| Compound | Symmetry | Functional | Result | experiment |
|---|---|---|---|---|
| Li8Sb2S | Immm | r2SCAN | electron mass (along c) 0.28 m_e; electron mass (along a) 0.50 m_e; electron mass (along b) 0.79 m_e | - |
| triclinic CuInI$_{3}$Br | P1 | HSE06 | computed band gap 2.5 eV | - |
| Hg2GeSiP4 | I-4 | r2SCAN | bulk over shear modulus 1.86; longitudinal sound speed 4.79 km/s; transverse sound speed 2.68 km/s; mean sound speed 2.98 km/s; Debye temperature 318 K; minimum lattice thermal conductivity 0.72 W/(m K) | - |
| monoclinic Y$_{4}$Se$_{5}$S | C2/m | r²SCAN+rVV10 | volume 28 Å³ per atom | - |
| Sc4RhIr2 | R-3m | r2SCAN | formation energy -1.0 eV per atom | - |
| orthorhombic NaAuUS$_{3}$ | Cmcm | r2SCAN | formation energy -1.3 eV per atom | - |
| albite (NaAlSi$_{3}$O$_{8}$) | - | r²SCAN shifted to the HSE06 gap | refractive index at long wavelengths 1.52; electronic permittivity 2.30; refractive index at 589 nm 1.53; birefringence at long wavelengths 0.005; birefringence at 589 nm 0.005; Abbe number 83 | refractive index 1.529 (albite, average), size of the birefringence 0.008 (albite, single crystal, visible) |
| tetragonal Co$_{2}$CuGe | I4/mmm | r2SCAN | interband ε2 (3 eV) 11; interband ε2 (5 eV) 8.5 | - |
| monoclinic KRu$_{2}$O$_{8}$ | C2/m | r2SCAN | site moments (Ru) 0.20 μB | - |
| MoAl5 | R-3c | r2SCAN | shear modulus 98.7 GPa; Young's modulus 237 GPa; Poisson ratio 0.20; density 4.22 g/cm³; hydrostatic bulk modulus 131 GPa; universal anisotropy index 0.09 | MoAl5 (phase not stated): density 3.981 g/cm³ (X-ray) |
| trigonal Sn$_{4}$I$_{7}$Br | P3m1 | r²SCAN+rVV10 | mean Bader charge (Sn) 0.99 e; mean Bader charge (I) -0.48 e; mean Bader charge (Br) -0.60 e | - |
| Ti3Zn2 | I4/mmm | r2SCAN | absorption of a small sphere in water (400 to 700 nm) 15 μm²/μm³; absorption of a small sphere in water (700 to 1350 nm) 4.7 μm²/μm³ | - |